Computed values

When Ba3MnO9Ti2 (P63mc) is calculated with r2SCAN+U, the volume is 13 Å³ per atom.
When Br8Li2PuSr (P-1) is calculated with r2SCAN+rVV10, the volume is 32 Å³ per atom.
When BiLa3Rh (Cmcm) is calculated with r2SCAN+rVV10, the volume is 31 Å³ per atom.
We ran r²SCAN on Al4Ga2IrLa (P4/mmm) and found that its volume is 19 Å³ per atom.